Nb3Ni (space group Pm-3n), O_i defect
functional: r²SCAN
net spin moment change of the simulation cell after inserting one oxygen atom: 0.00 Bohr magnetons